rev-vdW-DF2 predicts that CH3CCH adsorbed on Al/Cu-terminated θ-CuAl2(101) (remark: this method missed its lab check on binding energies) has a free energy of adsorption with harmonic vibrational contributions at 200 °C and 10 Pa of -0.62 eV, a free energy of adsorption with harmonic vibrational contributions at 300 °C and 10 Pa of -0.36 eV and a free energy of adsorption with harmonic vibrational contributions at 400 °C and 10 Pa of -0.10 eV.

LAK on r²SCAN geometries gives an O atom (bonded to 2 In and 2 Zn; 3.05 Å from the defect) at an O vacancy with one H 2.2 Å away (charge -1; as H on metal; the missing O was bonded to 3 In and 1 Ga; the metals nearest to the vacant site are Ga at 1.6 Å, In at 2.2 Å, In at 2.5 Å, In at 2.5 Å and Ga at 3.4 Å) in In-Ga-Zn oxide (amorphous, 2:1:2 metal atomic ratio) (remark: such values missed their lab check; a learned potential made the glass; it may ionize in a larger cell; metals trap two of the electrons, and in HSE06 such forms are almost never as stable as charge +1) a ¹⁷O quadrupolar coupling constant C_Q of 1.25 MHz.